## bare Pnma-NiSi(010) (shortest cell edge along b), surface Ni atom (bonded to 6 Si, and to Ru of the adsorbate; 1.3 Å below the adsorbate-free surface's top heavy atom) beside intact adsorbed RuCp2, adsorbed at a surface density of 0.89 × 10¹⁴ per cm²
PBEsol ΔSCF on r2SCAN+rVV10 geometries results
remark: its lab check passed, but had no case like this; the thin slab distorts; the surface is metastable, as it has a lower form; partly dissociated, with a bond stretched by over 18%
core-level Ni 2p3/2 binding-energy shift (relative to the substrate's own line): -0.35 eV

## metal–ferroelectric–metal stack (P4mm PbZr0.5Ti0.5O3 (001) film, CoAl (001) electrodes with Co termination, short-circuited), 17 cation planes thick, ending in (Zr,Ti)O2, ordered alloy, CsCl-type CoAl strained to fit the film, abrupt single-domain model
r2SCAN+rVV10 results
remark: this method missed its lab check; sensitive to spin; a band edge is near the Fermi level in r2SCAN+rVV10, so carriers may spill into the film; includes any change in the interface's bonding
change in the electron barrier on polarization switching (pointing away from the electrode minus toward it): 1.32 eV
effective screening length: 0.079 Å

## zinc blende GaAs, W in an interstitial position, charge +3, spin 3/2, about Td symmetry, nucleus: W with 4 Ga at 2.69 to 2.70 Å and 6 As at 2.80 to 2.81 Å, part of the defect and with the most spin
PBEsol on HSE06 geometries results
remark: transition-metal guests' couplings missed their lab check; much of the isotropic part may be the PAW potential's error; the PAW potential made test molecules' isotropic parts too large; the orbital term is left out, and may be large; the isotropic part lacks core polarization
isotropic ¹⁸³W hyperfine coupling a: -34.0 MHz

## beta-Ga2O3, Ca-on-Ga substitution paired with a Zn-on-Ga substitution, charge -1, spin 1/2, on the Ga site with 4 O at a mean 1.84 Å and the Ga site with 6 O at a mean 2.00 Å, about C1 symmetry, nucleus: Zn with 4 O at 1.88 to 1.97 Å, part of the defect, 1.97 Å from the atom with the most spin
r2SCAN on HSE06 geometries results
quadrupole coupling eQVzz/h of ⁶⁷Zn: 27.2 MHz
net spin on the atom (in its Voronoi cell): 0.017 electrons

## elementary reaction SiH2I2* → SiH2I* + I* on the Si-terminated (111) surface of C54-phase TiSi2 at a preadsorbed Cl coverage of 10.3 nm⁻², simulation cell of 1.36 nm² in the surface plane
RPBE//rev-vdW-DF2 results
remark: the layer has a lower arrangement that the search missed; the barrier may be too high, as the path starts above the reactants' lowest state; the surface itself rearranges; counts from the reactant's rearranged layer; the top may be too high, as its layer is in a higher form than the reactant's; may include a further rebuilding of the surface; the clean surface was searched harder than the layer; no saddle was found on the path; it binds differently on the clean surface
energy of the proposed path's top less that on the clean surface, both relative to the gas: 2.80 eV

## H_i near the a-HfO2/1L-WSe2 interface, 0.4 Å into the monolayer WSe2 from interface 2, bonded to 1 O at charge +1, bonded to 1 Hf at charge -1, Fermi level at the VBM of monolayer WSe2, against H2 molecules
HSE06+D3(BJ) results
remark: one site in one model; its depth differs with its charge; not checked against measurements
formation energy (charge +1): -1.59 eV

## OH-terminated α-cristobalite SiO2(101) with 4.9 OH nm⁻² as single silanols, reaction O-B(NMe2)2* + H2O → O-B(NMe2)(OH)* + HNMe2 (co-reactant's ligand exchange; following O-H* + B(NMe2)3 → O-B(NMe2)2* + HNMe2; the grafted B is bonded to one O of the surface), periodic cell with a 1.63 nm² cross section
r2SCAN+rVV10 results
remark: charges from the smooth valence density
Bader charge of the reacting B atom at the transition state: 2.29 e
Bader charge of the reacting N atom at the transition state: -1.40 e

## otherwise clean InP(110) surface, reaction C2H5* + H* → C2H6(g) (recombinative desorption) at two bonded surface atoms (In-C2H5 and P-H), 1.47 nm² slab cell
transition-state theory on rev-vdW-DF2//r2SCAN+rVV10 results
remark: r2SCAN+rVV10 missed its lab check on barriers; a higher saddle may lie on the way
log10 of the rate constant of crossing the barrier in s⁻¹ (400 °C): 1.2
log10 of the rate constant of crossing the barrier in s⁻¹ (550 °C): 3.4
log10 of the rate constant of crossing the barrier in s⁻¹ (700 °C): 4.9